Calculated properties

| Formula | Symmetry | Functional | avg. Im ε_inter for λ from 800 to 2500 nm |
|---|---|---|---|
| tetragonal dysprosium chromium germanide DyCr2Ge2 | No. 139 | DFT (r2SCAN) | 20 |
| tetragonal Sr-Ag-Zn-Sn compound Sr2AgZn4Sn3 | No. 115 | DFT (r2SCAN) | 19 |
| rhombohedral Sc-Cu-Ga compound Sc4Cu3Ga | No. 166 | DFT (r2SCAN) | 12 |
| orthorhombic rhodium indium arsenide Rh4InAs3 | No. 44 | DFT (r2SCAN) | 31 |
| orthorhombic niobium gold boride NbAuB | No. 63 | DFT (r2SCAN) | 36 |
| monoclinic strontium platinum boride Sr2Pt5B4 | No. 12 | DFT (r2SCAN) | 26 |
| orthorhombic terbium diantimonide | No. 64 | r2SCAN+rVV10 | 24 |
| Pd3Pt4In2 | C2/m | DFT (r2SCAN) | 46 |
| tetragonal Zr-Zn compound ZrZn12 | No. 139 | DFT (r2SCAN) | 33 |
| cubic Ca-Ag-In compound CaAg2In | No. 225 | DFT (r2SCAN) | 24 |
| cubic Mg-Ti-Ni-Pt compound MgTiNiPt | No. 216 | DFT (r2SCAN) | 62 |
| tetragonal Ti-Ru-Pt compound Ti3Ru2Pt | No. 123 | DFT (r2SCAN) | 33 |
| tetragonal Ti-Cr-Ru compound Ti5CrRu4 | No. 123 | DFT (r2SCAN) | 22 |
| tetragonal Fe-Pt-Ag compound FePt6Ag | No. 123 | DFT (r2SCAN) | 64 |
| orthorhombic La-Cu-Al compound La2Cu3Al5 | No. 72 | DFT (r2SCAN) | 27 |
| tetragonal scandium titanium platinum nitride Sc2TiPtN | No. 123 | DFT (r2SCAN) | 26 |
| Zr5Pb3Sn | P63/mcm | DFT (r2SCAN) | 27 |
| orthorhombic zirconium gold carbide Zr2AuC | No. 63 | DFT (r2SCAN) | 30 |
| Ca2Ge2Si | C2/m | DFT (r2SCAN) | 20 |
| FePd2Ag | P4/mmm | DFT (r2SCAN) | 28 |
| tetragonal V-Cr-Al compound V2CrAl | No. 123 | DFT (r2SCAN) | 23 |
| orthorhombic Hf-Co-Al compound HfCoAl2 | No. 63 | DFT (r2SCAN) | 29 |
| tetragonal Hf-Pt-Ga compound Hf2Pt9Ga | No. 123 | DFT (r2SCAN) | 23 |
| orthorhombic La-Ru-Zn compound LaRuZn4 | No. 65 | DFT (r2SCAN) | 22 |
| hexagonal Er-Rh-Sn compound ErRhSn | No. 189 | DFT (r2SCAN) | 21 |
| orthorhombic Ba-Ag-In compound BaAgIn2 | No. 63 | DFT (r2SCAN) | 25 |
| Y6BiP3S2 | C2/m | DFT (r2SCAN) | 3.6 |
| tetragonal Hf-Mn-Zn compound Hf2MnZn | No. 123 | DFT (r2SCAN) | 33 |
| hexagonal Cu-Zn compound CuZn3 | No. 194 | DFT (r2SCAN) | 2.5 |
| rhombohedral lanthanum aluminum selenide La2Al2Se | No. 166 | r2SCAN+rVV10 | 23 |
| orthorhombic yttrium platinum silicide YPt5Si2 | No. 71 | DFT (r2SCAN) | 34 |
| orthorhombic lanthanum bismuth selenide La5BiSe4 | No. 71 | r2SCAN+rVV10 | 6.8 |